First-principles data

According to rev-vdW-DF2, ZrNbN₂ [Pmmn] (remark: doubtful: it includes the strain energy of another functional's geometry) has a total energy with respect to the Pmma-ordered phase of -34.40 meV/atom.

According to r2SCAN+rVV10, LaPdSn [F-43m] has a formation energy of -0.87 eV atom⁻¹.